Simulation summary

| Compound | Symmetry | Case | Method | Remark | Result |
|---|---|---|---|---|---|
| intermetallic RuCu₂Al₆ | P3̄m1, #164 | (101̄1) surface plane, 9.9 Å film | DFT (r2SCAN) | - | electron work function 4.07 eV |
| sodium zinc indium sulfide NaZn₂InS₄ | Cm, #8 | - | DD-r²SCANH | - | theoretical band gap Eg 2.97 eV |
| Bi₄Sb₂Se₄Te₅ | Cm, #8 | two-dimensional (2D) nanosheet, 1 layer | TASK | doubtful | electron affinity χ 4.00 eV |
| tantalum niobium chromium nitride Ta₂Nb₂CrN₅ | I4mm, #107 | (110) surface plane, 6.5 Å film | DFT (r2SCAN) | not the ground state | ⟨dNN⟩ 2.092 Å; film thickness t from the outermost nuclear positions 4.670 Å |
| LaCoAs2 | C2/m | Cu substituting for Co, 1 in 8 | DFT (r2SCAN) | doubtful: the cells may differ in a second way, such as a distortion that only some of them made, so their differences needn't come from the stated change | density of states within about 0.4 eV of the Fermi energy 0.539 states/eV per atom; spin polarization near the Fermi level -5.90 %; cell spin magnetic moment 8.69 Bohr magnetons |
| intermetallic MgSnBi₂ | I4̄2d, #122 | point defect Pb_Sn, 25% Pb | hybrid DFT (HSE06) | doubtful: the k-points may have missed a band edge, or a crossing of bands | theoretical HOMO-LUMO energy gap ΔEHL 0.156 eV |
| intermetallic Sc₄Ni₅Zn | P4/mmm, #123 | neutral point defect Vac_Zn, 40-atom cell | DFT (r2SCAN) | - | density of states within about 0.4 eV of the Fermi energy 0.623 states/eV per atom |
| intermetallic TiAu₄ | I4/m, #87 | (100) surface plane, 9.7 Å film | r²SCAN+SOC | - | electron work function 5.07 eV |
| lead tin selenide PbSnSe₂ | P4/nmm, #129 | (100) surface plane, 6.5 Å film | DFT (r2SCAN) | - | theoretical band gap Eg 0.72 eV |
| calcium platinum germanide CaPtGe | P6̄2m, #189 | (101̄0) surface plane, 6.1 Å film | DFT (r2SCAN) | - | surface energy σ 1.00 J/m2 |
| ordered LaRuIrAs₀.₅P₁.₅ | C2, #5 | - | DFT (r2SCAN) | - | volume per atom 18.4 Å^3/atom |
| zirconium mercury sulfide ZrHgS₂ | R3̄m, #166 | (112̄0) surface plane, 3.6 Å film | SG4 | - | ionization potential (IP) 5.72 eV |